Simulation summary

1. monoclinic HfO₂, Ba–F complex (Ba_Hf–Fᵢ): HSE06 (remark: Ba_Hf–F_i can rearrange into a lower defect; the host may rearrange around Ba_Hf(0); F_i can rearrange into a lower defect) complex binding energy (isolated defects minus complex) for Ba_Hf[0] + Fᵢ[−1] ⇌ (Ba_Hf-Fᵢ)[−1] 1.82 eV